DFT results

According to GFN1-xTB (tight binding), Al substituting for Si in Ge5Si (space group P31m) (1 in 6) has a calculated HOMO-LUMO gap of 0.000 eV.
At the HSE06 level, Te at the In position in wurtzite InSb (12.5% Te) shows a calculated HOMO-LUMO gap of 0.000 eV.
According to HSE06, the tin germanide SnGe3 (space group C2/m) has a calculated HOMO-LUMO gap of 0.172 eV.
According to HSEsol, a neutral O interstitial in Mg2AgF5 (space group Cmcm) (48-atom cell) has a calculated HOMO-LUMO gap of 2.215 eV, a total magnetization of the cell of 2 μ_B and a maximum local spin moment of 1.201 μ_B.
At the HSE06 level, a neutral In antisite on the P site (site 4 of 6) in In7GaP6As2 (space group Pm) (32-atom cell) shows a calculated HOMO-LUMO gap of 0.000 eV.
According to HSE06, Cu substituting for Zn (site 1 of 3) in Cd5Zn3Se6Te2 (space group R3m) (1 in 9) has a calculated HOMO-LUMO gap of 0.000 eV.
According to PBEsol, In2Ga5As5Sb2 (space group Cm) has a calculated HOMO-LUMO gap of 0.000 eV.
At the PBEsol level, a neutral O monovacancy (site 2 of 3) in double perovskite La2CoPtO6 (40-atom cell) shows a calculated HOMO-LUMO gap of 0.046 eV.